Simulation summary

When LuGaYN3 (Imm2) (at 12 GPa) is calculated with PET-OMat-S (machine-learned potential), the average volume per atom is 12 Å^3/atom.
When Zr3C2 (P63/mmc) is calculated with DFT (PBE) (remark: without LO-TO splitting), the highest optical phonon frequency at Γ is 586 cm⁻¹.
When SrCaNCl (R3m) (+3.6% biaxial strain in the (0001) plane, other dimensions held) is calculated with DFT (PBEsol), the E_strained − E_unstrained is 23.34 meV per atom and the mean biaxial stress (tension positive) is 4.706 GPa.
When GeSi2N4 (Cc) is calculated with DFT (PBE), the formation energy is -0.6 eV atom⁻¹.
We ran SCAN on ordered W0.5Mo0.5Co3 (P-6m2) (at 10 GPa) and found that its theoretical energy band gap is 0.0 eV.
We ran PET-OMat-S (machine-learned potential) on Li4AuCuSb2 (R3m) (+3% biaxial strain in the (0001) plane, other dimensions held) and found that its lowest optical phonon frequency at Γ (imaginary shown as negative) is 30.55 cm⁻¹.
When a sheet of Sb2Se2Te (+0.8% biaxial strain in its plane) is calculated with SevenNet-0 (machine-learned potential), the E_strained − E_unstrained is 0.684 meV per atom and the average in-plane stress (tensile positive) is 0.459 N/m.
We ran SevenNet-0 (machine-learned potential) on Cu2TlSe2O10 (C2/m) (+1.5% biaxial strain in the (001) plane) (remark: doubtful: it relaxed to a cell whose proportions differ from the given one's by over 8%) and found that its average volume per atom is 17 Å^3/atom.
We ran DFT (PBEsol) on an atomically thin sheet of CrMoO6 (-1% biaxial strain in its plane) and found that its hole effective mass (harmonic mean over directions) is 1.088 m0, its E_strained − E_unstrained is 1.513 meV per atom and its average in-plane stress (tensile positive) is -0.917 N/m.
When SrAl4 (I4/mmm) (+3% uniaxial strain along [001], other dimensions held) is calculated with revPBE+D3(BJ), the E_strained − E_unstrained is 7.849 meV per atom and the axial stress under uniaxial loading (tensile positive) is 3.755 GPa.
When YScNb2O8 (P1) (-1.5% uniaxial strain along [010]) is calculated with DFT (PBE), the average volume per atom is 12 Å^3/atom.
We ran vdW-DF-C09 on TaWMo2N4 (P3m1) (remark: doubtful: it includes the strain energy of another functional's geometry) and found that its formation energy is -1.0 eV atom⁻¹.
When CoSi (F-43m) is calculated with revPBE (remark: doubtful: it includes the strain energy of another functional's geometry), the total-energy difference E − E_P213 is 959.5 meV per atom.
We ran DFT (LDA) on Pb7S6Se (R3m) (remark: doubtful: it relaxed to a cell whose proportions differ from the given one's by over 8%) and found that its formation energy is -0.4 eV atom⁻¹.
We ran DFT (PBE) on TaSSe (P-3m1) (P-3m1 order with 10% unlike pairs) (remark: doubtful: it includes the strain energy of another functional's geometry) and found that its configurational energy (P63mc ordering taken as zero) is 0.257 meV per atom.
When Ag5In4Sn (Cm) (+2% biaxial strain in the (010) plane) is calculated with PET-MAD-S 1.6 (machine-learned potential), the E_strained − E_unstrained is 3.185 meV per atom and the mean biaxial stress (tension positive) is 1.169 GPa.
When Ag2Cu3NiSn2 (Amm2) (+2% biaxial strain in the (001) plane) is calculated with DFT (PBE), the theoretical energy band gap is 0.0 eV.
We ran DFT (r2SCAN) on W2MoSi6 (C222) (+1.6% biaxial strain in the (100) plane) and found that its lattice parameter along the a axis is 4.548 Å, its cell parameter along the b axis is 8.068 Å, its lattice parameter c is 6.705 Å, its mass density is 8.533 g/cm^3, its average nearest-neighbor distance ⟨d_NN⟩ is 2.588 Å and its minimum first-shell distance around Mo is 2.597 Å.
We ran DFT (PBE) on La3YO6 (P3m1) (+0.5% biaxial strain in the (0001) plane) (remark: doubtful) and found that its hole effective mass (harmonic mean over directions) is 3.437 m0.
When Ba4Hf2ZrTiO12 (I4mm) (-0.5% uniaxial strain along [100]) is calculated with DFT (PBE), the E_strained − E_unstrained is 0.316 meV per atom and the axial stress under uniaxial loading (tensile positive) is -1.274 GPa.
When TaPbSe2 (P-6m2) (-3% uniaxial strain along [11-20]) is calculated with DFT (PBEsol), the mean density of states in a window of roughly ±0.2 eV centred on E_F is 0.406 states/eV per atom, the average Fermi velocity is 5.086 10⁵ m/s and the axial stress under uniaxial loading (tensile positive) is -4.097 GPa.
We ran PET-OMat-S (machine-learned potential) on CoPtGeSi (Pm) and found that its lowest optical phonon frequency at Γ (imaginary shown as negative) is 74.40 cm⁻¹.
We ran r2SCAN+rVV10 on Ag4Bi (Ccce) (at 1.5 GPa) and found that its mean density of states in a window of roughly ±0.2 eV centred on E_F is 0.299 states/eV per atom.
We ran PBE+U on LiEu2Si3 (C2/m) and found that its maximum atom-resolved spin moment is 6.730 μB.